Calculated properties

## InGaZnO4 (amorphous, quench rate = 3 K/ps), O atom (bonded to 1 In and 3 Zn; 3.92 Å from the defect) at an O vacancy (charge +2; the missing O was bonded to 3 In and 1 Zn; nearest metals In at 2.2 Å, In at 2.3 Å, In at 2.6 Å, Zn at 2.7 Å and Ga at 3.1 Å)
r2SCAN results
remark: such values missed their lab check; a learned potential made the glass
¹⁷O quadrupolar coupling constant C_Q: -1.99 MHz
EFG asymmetry parameter η: 0.39